Pb4Se2STe in Cmmm, No. 65 was studied in r2SCAN-L (remark: doubtful: the cell and its end members may not have kept one structure), where its enthalpy of mixing ΔH_mix from the Cmmm end members Pb4Se3Te and Pb4S3Te equals -7.699 meV atom⁻¹.